First-principles data

crystal  space group  theory  γ_surf [J m⁻²]
PtBaGe3 (101) surface  I4mm  r2SCAN meta-GGA  0.9